4H-SiC, Al_Si defect (site 2 of 2), 1 out of 16 by MS2 (remark: doubtful: it includes the strain energy of another functional's geometry) => substitution energy 1.7 eV
tetragonal LiFeP (space group #129), As_P defect, 1 out of 8 by SevenNet-l3i5 (machine-learned potential) => substitution energy 0.7 eV
trigonal PbSi3C4 (space group #156), Ga_Pb defect, 1 out of 4 by r2SCAN+rVV10 (remark: doubtful) => substitution energy -3.4 eV
GeSi2C2Sn (space group Cm), Ga substituting for Si, 1 in 10 by PBEsol => substitution energy 0.6 eV
monoclinic TiPtSi2 (space group #6), Ag_Pt defect (site 2 of 4), 1 out of 8 by PBEsol => substitution energy 1.7 eV
cubic SnTe2 (space group #205), Br_Te defect, 1 out of 16 by PET-OMat-S (machine-learned potential) => substitution energy -0.9 eV
orthorhombic TiNiSi2 (space group #47), Zn_Ni defect, 1 out of 8 by AM05 (remark: doubtful: it includes the strain energy of another functional's geometry) => substitution energy 0.7 eV
2H-MoSe2, Bi_Mo defect, 1 out of 8 by r2SCAN+rVV10 (remark: doubtful: it includes the strain energy of another functional's geometry) => substitution energy 5.4 eV